rev-vdW-DF2 gives sulfur dioxide (space group Fm-3m) a relative energy E_rel (reference: Aea2 structure) of 1433 meV/atom.